Computed values

* Co₂CsS₄ in I4/m, No. 87: r²SCAN formation energy -0.6 eV per atom
* LiMoSe2 in F-43m: r²SCAN volume 18 Å³ per atom
* Zn₂Au₂Pd in I4/mmm, No. 139, ISPIN = 1: r²SCAN density 13.67 g/cm³, cohesive energy 3.12 eV/atom, states at Fermi level 0.25 per eV per atom
* lead bromochloride in Pnma, No. 62: r²SCAN electronic permittivity by r2SCAN 5.43
* ZnFeCsP₂ in P2₁/c, No. 14: r2SCAN+rVV10 volume 23 Å³ per atom
* NiZr₂Sb₃ in P4̄m2, No. 115, ISPIN = 1: r²SCAN shear modulus 38 GPa, Young's modulus 102 GPa
* Eu3Ga2As4 in C2/c: GGA-PBE formation energy -0.9 eV per atom
* magnesium cyanamide in R3̄m, No. 166: HSE computed least direct gap 5.87 eV, density 2.45 g/cm³, energy above competing phases -267 meV/atom
* U2Mo in I4/mmm: GGA-PBE formation energy 0.1 eV per atom
* Cd₂Lu₇Na₇O₁₆ in P222, No. 16: HSE volume 13 Å³ per atom
* GeSi₂O₆ in Fdd2, No. 43: r²SCAN computed band gap 5.7 eV
* MnAsTe in P21/c: r²SCAN bulk modulus 58 GPa